At the PBEsol level, Au2ZnGeS2Se2 in C2 shows a volume of 22.6 Å³ per atom.